Compound & Symmetry & System & Functional & Result \\
\hline
MnTe3 & P21/m & - & optB88-vdW & computed bandgap 0.00 eV \\
W2Mo2CrN5 & P3m1, trigonal & uniaxial strain ∥ [0001]: +1.5% & r2SCAN meta-GGA & density of states N(E) averaged over approximately EF ± 0.2 eV 0.662 states/eV per atom; ΔE vs. the undeformed cell 4.632 meV/atom; uniaxial stress (tension positive) 9.883 GPa \\